Formula; Space group; Case; Method; Remark; Result
4H-SiC; P63mc; Al on Si's site next to interstitial F, 4H polytype, charge -1, spin 1/2, on the hexagonal site of Si, about C1 symmetry, nucleus: C with 3 Si at 1.85 to 1.87 Å and 1 Al at 1.94 Å, 3.4 Å from the atom with the most spin; DFT-HSE06; this charge is never the stable one; "principal ¹³C hyperfine value (smallest in size) 7.69 MHz; principal ¹³C hyperfine value (middle in size) 7.74 MHz; principal ¹³C hyperfine value (largest in size) 19.1 MHz; core-polarization part of the isotropic ¹³C hyperfine coupling -3.81 MHz"
TiO2 in the rutile structure with 4 Sb in place of Ti and 1 vacant Ti site for every 12 formula units; -; lowest arrangement found, stress-free, space group Pmm2, the ideal rutile cell's axes a ≤ b; DFT-PBEsol; "not checked against measurements; the rutile cell can't hold a distortion that may lower it; the cell is polar, so this may be a frozen ferroelectric's response; its symmetry isn't settled; undoped rutile TiO2 comes out much too soft; includes local shifts around the defects"; ionic polarization from formal charges 8.3 μC/cm²
rutile SnO2; -; nitrogen-indium pair (NO–InSn), charge +3, C1 symmetry, local vibrational mode: the highest of 2 found about its light atoms; PBEsol at r2SCAN's lattice; its lab check passed, but had no case like this; harmonic wavenumber 1053 cm-1
first intermediate in the aqueous cleavage of the Hf-N bond of Hf(NH2)3-NHHf(NH2)3 (a cluster model of a nitrogen-rich nitride of Hf) by H2O2 (keeping its O-O bond); -; "3 further explicit waters, etchant at 1 mol/L, a path on which the metal first binds the new group; at this point: with the bond whole and a new group other than water on the metal"; ωB97M-V/SMD//B3LYP-D4; -; Hf-N Wiberg bond order (bond to the leaving group) 0.51
periclase (MgO); -; vacancy-boron pair (VO–BMg), charge +2, spin 1/2, about Cs symmetry, nucleus: Mg with 5 O at 2.03 to 2.10 Å, with the most spin; DD-PBE0 on HSE06 geometries; the isotropic part lacks core polarization; "isotropic ²⁵Mg hyperfine coupling a -18.1 MHz; axial ²⁵Mg hyperfine coupling b (A∥ = a + 2b) -1.92 MHz"
a-Ga-Zn-O (cation ratio Ga:Zn = 2:1); -; "O atom (bonded to 1 Ga and 2 Zn; 3.83 Å from the defect) at an O vacancy (charge +2; the missing O was bonded to 2 Ga and 2 Zn; nearest metals Ga at 2.2 Å, Zn at 2.4 Å, Ga at 2.4 Å, Zn at 2.7 Å and Zn at 2.8 Å)"; LAK on r2SCAN geometries; "such values missed their lab check; a learned potential made the glass"; quadrupole coupling C_Q of ¹⁷O 5.09 MHz
TiAl3; No. 139; P at a vacancy trap on the Al sublattice, lowest-energy Al site; PBEsol on rescaled r2SCAN geometries; not checked against measurements; "log10 of the vacancies per host atom needed to trap half of the P (100 °C) -63.2; log10 of the vacancies per host atom needed to trap half of the P (400 °C) -35.3; log10 of the vacancies per host atom needed to trap half of the P (800 °C) -22.4"
TiN(001)/monoclinic HfO2(010)/TiN(001) capacitor with excess oxygen (3.7 atoms/nm²); -; "Ti atom (bonded to 1 H at 1.97 Å and 5 N at 2.02 to 2.17 Å; bonded to the added H; 4.1 Å into the electrode from the electrode's other outer plane) at interstitial H (2.7 Å into the electrode from the electrode's outer plane) in a stack"; PBEsol ΔSCF on r2SCAN geometries; "atoms' shifts narrowly missed their lab check; one small model of the interface"; "core-level Ti 2p3/2 binding energy (from the Fermi level, calibrated to one measured line) 455.26 eV; core-level Ti 2p binding-energy shift (relative to the mean line inside the electrode without the defect) -0.17 eV; initial-state part of the Ti 2p shift (relative to the mean line inside the electrode without the defect) -0.18 eV; final-state (screening) part of the Ti 2p shift (relative to the mean line inside the electrode without the defect) 0.01 eV"
dissociation of adsorbed CH3CH2OH into adsorbed CH3CH2O and H on the Ru(0001) surface precovered with 1.9 MeCp ligands per nm²; -; cell cross-section 1.59 nm^2; optB88-vdW//rev-vdW-DF2; the same calculation in rev-vdW-DF2 missed its lab check on clean surfaces' barriers; "activation barrier from the adsorbed reactant 0.57 eV; reverse activation barrier from the separately adsorbed products 1.31 eV"
α-AlF3(01-12) at the hexacoordinated surface site; -; reaction Al(CF3COO)2* + F* + CF3COOH(g) → Al(CF3COO)3* + HF(g) at a top Al atom (originally bonded to 6 F), 1.92 nm^2 surface supercell; HSE06-D3(BJ)//r2SCAN+rVV10; "not checked against measurements; a state may be metastable"; reaction energy of the ligand's uptake 1.12 eV
Ni(EtCp)2 adsorbed on Al/Ni-terminated NiAl(110) precovered with 7.3 CH3 per nm²; -; cell cross-section 1.64 nm^2; rev-vdW-DF2; -; "net Bader charge on the adsorbate 0.13 e; work function change on adsorption -0.56 eV; highest harmonic wavenumber of the adsorbate 3152 cm-1"
wurtzite GaN; No. 186; manganese-arsenic pair (MnGa–AsN), charge 0, spin 2, about C3v symmetry, nucleus: Ga with 4 N at 1.92 to 1.99 Å, 2.8 Å from the atom with the most spin, mean of 3 alike; r2SCAN on HSE06 geometries; "the isotropic part lacks core polarization; in a test radical the isotropic part was over 25% off the all-electron value"; "isotropic ⁶⁹Ga hyperfine coupling a 5.83 MHz; axial ⁶⁹Ga hyperfine coupling b (A∥ = a + 2b) 0.59 MHz"
clean monoclinic HfO2(-111) surface; -; "N atom (bonded to 2 C and Zr; one of 2 alike) of intact adsorbed Zr(NMe2)4, adsorbate coverage of 0.76 per nm²"; r2SCAN ΔSCF on r2SCAN+rVV10 geometries; not checked against measurements; "core-level N 1s binding-energy shift (relative to N bonded to 2 C and Zr in gaseous Zr(NMe2)4) -0.41 eV; initial-state part of the N 1s shift (relative to N bonded to 2 C and Zr in gaseous Zr(NMe2)4) 0.53 eV; final-state (screening) part of the N 1s shift (relative to N bonded to 2 C and Zr in gaseous Zr(NMe2)4) -0.94 eV"
F-terminated Si(100)-(2×1) (one F per dimer atom); -; N atom (bonded to 2 C and Sn, and to Si of the surface) of intact adsorbed Sn(NMe2)4, adsorbate coverage of 0.85 per nm²; HSE06 ΔSCF on r2SCAN+rVV10 geometries; "not checked against measurements; at best metastable, as a reacted form is lower"; core-level N 1s binding-energy shift (relative to N bonded to 2 C and Sn in gaseous Sn(NMe2)4) 2.11 eV
diamond-cubic Ge; -; sulfur-carbon pair (SGe–CGe), at the measured lattice, charge +1, spin 1/2, about C3v symmetry, nucleus: Ge with 4 Ge at 2.44 to 2.50 Å, 3.9 Å from the atom with the most spin, mean of 6 alike; DD-PBE0 on HSE06 geometries; the isotropic part lacks core polarization; "isotropic ⁷³Ge hyperfine coupling a -4.29 MHz; axial ⁷³Ge hyperfine coupling b (A∥ = a + 2b) -0.48 MHz"
AlH(CH3)2 adsorbed on Al/Rh-terminated RhAl(110) precovered with 15.8 Al per nm²; -; 1.01 nm² cell; rev-vdW-DF2; -; "net Bader charge on the adsorbate -0.29 e; work function change on adsorption 0.16 eV; highest harmonic wavenumber of the adsorbate 2999 cm-1"
F_S in free-standing monolayer 2H-MoS2 under 2% biaxial tensile strain; -; -; rev-vdW-DF2; not checked against measurements; formation energy when neutral (from F2 gas and α-S) -0.34 eV
zinc-blende ZnS; F-43m; Ta on Zn's site; DFT-r2SCAN; the spin is unsure; "unpaired electrons (charge +3) 0.0; unpaired electrons (charge +2) 1; unpaired electrons (charge +1) 2; unpaired electrons (charge 0) 3; local moment on the Ta atom (charge +2, in its PAW sphere) 0.65 μB; local moment on the Ta atom (charge +1, in its PAW sphere) 1.25 μB"
unsupported 6-cation-layer (100) slab cleaved from ferroelectric o-ZrO2 (Pca21); -; polar axis: c, supercell: 1×2 (51 Å²), surfaces: bare, defects per supercell: 1 Be_Zr + 1 V_O, dopant position: second cation layer; PBEsol on r2SCAN+rVV10 geometries; not checked against measurements; "solution energy (taking up wurtzite BeO and giving off monoclinic ZrO2) 1.253 eV per Be; change on doping in the vacuum-level step (face near the dopants minus far face) 0.21 eV"
wurtzite AlN; No. 186; tantalum dopant on an aluminum site (TaAl), spin state with total moment 0 μB for defect charge +2 and 1 μB for defect charge +1; DD-r2SCAN + one-dimensional multiphonon theory with HSE06 coupling; "from an extrapolated curve; other routes probably dominate; such values missed their lab check badly, and real capture can be far faster"; direct multiphonon capture cross-section at 300 K (electron capture at charge +2) 2.6e-24 cm²
the reaction MoO2Br2* + Si* → MoO2Br* + SiBr* on Si-terminated tetragonal MoSi2(112) precovered with 16.9 Si per nm²; -; 1.24 nm² cell; rev-vdW-DF2; "this method missed its lab check on clean surfaces' barriers; the surface itself rearranges; the layer rearranges into a lower form than its reference; the layer has a lower arrangement that the search missed"; activation barrier from the separately adsorbed reactants 0.63 eV
bare Cu(111) slab; -; "Co atom (in C11H10Co2O5; bonded to 5 C, and to Cu of the surface) of the adsorbed product of the step CCTBA → CO* + C11H10Co2O5* (CCTBA dissociates at its Co-C bond), adsorbate coverage of 1.14 per nm²"; r2SCAN on r2SCAN+rVV10 geometries; the product may have lower forms; "Bader charge of Co (ground state) 0.50 e; Bader charge of Co (with the core hole, counting its charge) 0.39 e; adsorbate's gain of Bader electrons with the core hole (which overstates the charge transfer) 0.92"
solid Hf(C15H39N4Si3)(NHtBu) (C15H39N4Si3 has SMILES C[Si](C)(C)[N-]CCN(CC[N-][Si](C)(C)C)CC[N-][Si](C)(C)C); -; molecular crystal, space group Cc, 2 formula units per primitive cell, hypothetical packing copied from the Zr analogue, an ordered model of a disordered crystal; rev-vdW-DF2; "this method missed its lab check on differences between like compounds; melting and decomposition are ignored; this method overstates metal-organics' vapor pressures, on average over tenfold; this functional's sublimation energies depend on the pseudopotentials"; "log10 of the vapor pressure in Pa (25 °C) -6.7; log10 of the vapor pressure in Pa (150 °C) 0.4; log10 of the vapor pressure in Pa (200 °C) 2.2; log10 of the vapor pressure in Pa (250 °C) 3.6; sublimation temperature at a vapor pressure of 1 Torr 471 K"
β-Si3N4(0001) surface terminated with 6.0 NH2 and 6.0 NH per nm²; -; "band of the scissor of NH2 bonded to Si (the higher in wavenumber of 2 such; one mode per cell) at the reacting site after the step Ru(chd)(CO)3 → Ru(chd)(CO)2* + CO (chd = 1,3-cyclohexadiene), supercell cross-section 1.5 nm²"; r2SCAN+rVV10; "not checked against measurements; the product may have lower forms"; infrared intensity (per cell, field normal to the surface) 21 km/mol